{"formula": "Ga4SeS3", "sg": "C2/m", "case": "C2/m order with 44% unlike pairs", "xc": "HSE06+D3", "calculated energy band gap [eV]": 2.37}
{"formula": "Pd2TeSeO6", "sg": "Cm", "case": "+2% uniaxial strain along [010], other dimensions held", "xc": "GW (G0W0 from HSE06)", "calculated energy band gap [eV]": 3.07}
{"formula": "triclinic C₂ClNO", "sg": "P1̄, no. 2", "xc": "evGW0@r2SCAN", "calculated energy band gap [eV]": 7.23}
{"formula": "tetragonal Au₅NiAs (gold nickel arsenide)", "sg": "P4/mmm, no. 123", "xc": "HSE06 hybrid DFT", "calculated energy band gap [eV]": 0.00}
{"formula": "monoclinic Hf₂TaSe₆ (hafnium tantalum selenide)", "sg": "C2/m, no. 12", "xc": "rev-vdW-DF2", "calculated energy band gap [eV]": 0.00}
{"formula": "tetragonal Y₄PtNi₃ intermetallic", "sg": "I4/mmm, no. 139", "xc": "DFT (PBEsol)", "calculated energy band gap [eV]": 0.00}
{"formula": "monoclinic In₃Ga₂AlP₆ (indium gallium aluminum phosphide)", "sg": "Pm, no. 6", "case": "under an applied pressure of 6 GPa", "xc": "r2SCAN meta-GGA", "calculated energy band gap [eV]": 1.61}
{"formula": "tetragonal BeHg₃S₄ (beryllium mercury sulfide)", "sg": "I4̄2m, no. 121", "xc": "HSE06 hybrid DFT", "calculated energy band gap [eV]": 1.40}
{"formula": "tetragonal TiZrGe₂O₈", "sg": "I4̄, no. 82", "case": "under biaxial strain of +1.2% in the (001) plane", "xc": "r2SCAN meta-GGA", "calculated energy band gap [eV]": 2.88}
{"formula": "tetragonal Mg₂TiO₄ (magnesium titanium oxide)", "sg": "I4̄2d, no. 122", "xc": "r2SCAN meta-GGA", "calculated energy band gap [eV]": 4.91}
{"formula": "HfZrCo2Zn2", "sg": "Amm2", "case": "+1.5% shear strain between [010] and [100]", "xc": "DFT-LDA", "calculated energy band gap [eV]": 0.00}
{"formula": "rhombohedral Hf₃ZrS₈ (hafnium zirconium sulfide)", "sg": "R3̄m, no. 166", "case": "[11̄00] axis strained uniaxially by +3.6%", "xc": "TASK", "calculated energy band gap [eV]": 1.85}
{"formula": "Ca2AuZn2", "sg": "Immm", "xc": "r2SCAN meta-GGA", "calculated energy band gap [eV]": 0.00}
{"formula": "triclinic GaB₄As₃PSb", "sg": "P1, no. 1", "case": "under an applied pressure of 12 GPa", "xc": "r2SCAN0", "calculated energy band gap [eV]": 2.19}
{"formula": "rhombohedral SiCl₃", "sg": "R3̄, no. 148", "case": "under biaxial strain of -0.8% in the (0001) plane", "xc": "HSE06+D3", "calculated energy band gap [eV]": 6.40}
{"formula": "YLiGa", "sg": "C2/m", "xc": "HSE12s+SOC", "calculated energy band gap [eV]": 0.00}